Q: What does r²SCAN give for Si: silicon with 2 Si added, structure 943310?
A: The energy from the start is -2.17 eV.

Task: estimate the HSE result for Si2O3Cl2 (P321).
Answer: calculated least direct gap 7.26 eV

Task: estimate the r²SCAN result for the (001) surface of TlHf2ZrS6 (C2/m).
Answer: surface energy 0.11 J/m2

Task: estimate the GGA-PBE result for trigonal Ba-Y-Rh compound Ba2Y4Rh11 (P-3m1).
Answer: volume 20.3 Å³/atom

Task: estimate the G₀W₀@r2SCAN result for PbTiO4 (P-421m).
Answer: calculated band gap by G0W0 2.22 eV

Task: estimate the HSE result for hexagonal CsAuAs4O6 (P6/mmm).
Answer: calculated least direct gap 2.69 eV

Task: estimate the RPBE result for orthorhombic NpGeS(001) surface (Pmmn) (remark: relaxed again into space group P4/nmm).
Answer: adsorption energy of H by RPBE 1.23 eV, adsorption energy of CO by RPBE -0.22 eV and adsorption energy of H less that of CO by RPBE 1.46 eV

Q: What does VASP (PBEsol with hybrid band edges) give for AlAs:C with 45% GaAs ([C] = 10^19.55 cm⁻³, T_growth = 900 °C, anion share 0.7)?
A: The log10 of the holes per cm³ is 18.58, the log10 of the compensating charge per cm³ is 19.02, the log10 of the solubility per cm³ is 14.91 and the supersaturation is 1.36 eV.

Q: What does r²SCAN give for hexagonal Gd-Ni compound Gd5Ni3 (P6_3/mcm)?
A: The density is 8.60 g/cm³, the energy above competing phases is 73 meV/atom, the cohesive energy is 4.43 eV/atom and the states at Fermi level is 0.89 per eV per atom.

Task: estimate the r²SCAN result for orthorhombic LiLa2HO3 (Immm).
Answer: formation energy -2.79 eV/atom

Q: What does r²SCAN give for rhombohedral Hf2TiSe2S4 (R-3m)?
A: The formation energy is -1.63 eV/atom.

Q: What does GGA-PBEsol give for tetragonal barium palladium arsenide Ba5Pd4As4 (I-4m2)?
A: The magnetic moment is 0.00 μB/atom.